First-principles data

At the r²SCAN level, CoNi2Pt in P2/m (at the lattice parameters of CoNi2Cu) shows a magnetic moment of 0.87 μB per atom.